Calculated properties

Co1 Ga1 Ru1 Ta1 (space group #216), -1% biaxial strain parallel to (111) by PBEsol+SOC => total magnetic moment per atom 0.24 Bohr magnetons per atom